Computed values

Within DD-r2SCANH, ZrCdNa2O4 (space group No. 82) is found to have a theoretical smallest direct gap of 6.154 eV.